crystal; space group; theory; result
La2PdInO6; No. 14; r²SCAN; "elastic constant (C44) 66.5 GPa; elastic constant (C55) 52.0 GPa; elastic constant (C66) 50.9 GPa; elastic constant (C15) 5.6 GPa; elastic constant (C25) -2.1 GPa; elastic constant (C35) 9.8 GPa"
MnRhIrGa; F-43m; r²SCAN; "interband ε2 (0.5 eV) 30; interband ε2 (0.75 eV) 30; interband ε2 (1 eV) 27; interband ε2 (1.25 eV) 21; interband ε2 (1.5 eV) 19; interband ε2 (2 eV) 20"
Tl4Ce3MnSe8; No. 166; r2SCAN+rVV10; "mean Bader basin volume (Tl) 31.0 Å³; mean Bader basin volume (Ce) 20.5 Å³; mean Bader basin volume (Mn) 13.8 Å³; mean Bader basin volume (Se) 33.4 Å³"
Rb2PbNiF6; Fm-3m; HSE06; "calculated least direct gap 5.71 eV; calculated band gap with spin-orbit coupling 5.11 eV"
Ca5Pd2Au; I4/mcm; r²SCAN; electrons outside the atoms per formula unit 0.09
LaRh2Ga9; No. 191; r²SCAN; net magnetic moment 0.01 μB per atom
La5RuAg2; No. 55; r²SCAN; "plasma frequency 2.23 eV; rms Fermi velocity 2.51 ×10⁵ m/s; resistivity times mean free path 26.6 ×10⁻¹⁶ Ω m²; lowest plasma frequency 1.92 eV; highest plasma frequency 2.67 eV; resistivity times mean free path along best axis 19.2 ×10⁻¹⁶ Ω m²"
La8MgCu2; C2/m; r²SCAN; "quadrupole coupling size (Cu) 18.4 MHz; highest NQR line (Cu) 9.54 MHz"
AcInO3; No. 62; HSE06; "calculated least direct gap 3.92 eV; calculated band gap with spin-orbit coupling 3.92 eV; calculated least direct gap with spin-orbit coupling 3.92 eV"
TaVC; No. 156; r²SCAN; "mean Bader charge (Ta) 0.92 e; mean Bader charge (V) 0.97 e; mean Bader charge (C) -1.88 e"
MgCr2Ge4O12; No. 5; r2SCAN+U; "elastic constant (C11) 183 GPa; elastic constant (C12) 109 GPa; elastic constant (C13) 119 GPa; elastic constant (C22) 186 GPa; elastic constant (C23) 54.7 GPa; elastic constant (C33) 173 GPa"
CePt2Ge2; No. 129; r²SCAN; "nearest neighbours (Pt–Ge) 2.47 Å; nearest neighbours (Ce–Ge) 3.27 Å"
Th3PN3; No. 148; r²SCAN; formation energy -1.82 eV per atom
V4W5Cr; No. 123; r²SCAN; "mean Bader charge (V) 0.74 e; mean Bader charge (W) -0.64 e; mean Bader charge (Cr) 0.23 e"
Pd7In5; C2/m; r²SCAN; resistivity times mean free path along worst axis 15.8 ×10⁻¹⁶ Ω m²
BaAuInAl2; No. 107; r²SCAN; resistivity times mean free path along worst axis 23.1 ×10⁻¹⁶ Ω m²